DFT results

* monoclinic hafnium oxide, Sn–W complex (Sn_{Hf}–W_{Hf}), charge -1, spin 1/2, about C1 symmetry, nucleus: O with 2 Hf at 2.01 to 2.10 Å and 1 Sn at 2.06 Å, 4.61 Å from the atom with the most spin: HSE06 (remark: this charge is never the stable one; may be spin-contaminated) smallest-magnitude principal value of the ¹⁷O hyperfine tensor 44.3 MHz, intermediate-magnitude principal value of the ¹⁷O hyperfine tensor 45.0 MHz, largest-magnitude principal value of the ¹⁷O hyperfine tensor 69.6 MHz, core contribution to the ¹⁷O Fermi contact term -5.81 MHz
* theta-alumina, Ga–Mg complex (Ga_{Al}–Mg_{Al}), charge 0, spin 1/2, on the Al site with 4 O at a mean 1.77 Å and the Al site with 6 O at a mean 1.93 Å, about C1 symmetry, nucleus: O with 2 Al at 1.82 to 1.97 Å and 1 Mg at 2.13 Å, with the most spin: HSE06 (remark: HSE06, which gave the structure, may spread the hole too far) smallest-magnitude principal value of the ¹⁷O hyperfine tensor 70.6 MHz, intermediate-magnitude principal value of the ¹⁷O hyperfine tensor 71.3 MHz, largest-magnitude principal value of the ¹⁷O hyperfine tensor -291 MHz, core contribution to the ¹⁷O Fermi contact term 101 MHz
* m-zirconia, C–Cl complex (C_{O}–Cl_{O}), charge -2, spin 1/2, on the O site with 4 Zr at a mean 2.21 Å and the O site with 3 Zr at a mean 2.09 Å, about C1 symmetry, nucleus: O with 4 Zr at 2.11 to 2.31 Å, 2.11 Å from the atom with the most spin: HSE06 smallest-magnitude principal value of the ¹⁷O hyperfine tensor 6.84 MHz, intermediate-magnitude principal value of the ¹⁷O hyperfine tensor 9.67 MHz, largest-magnitude principal value of the ¹⁷O hyperfine tensor -11.4 MHz, core contribution to the ¹⁷O Fermi contact term 2.85 MHz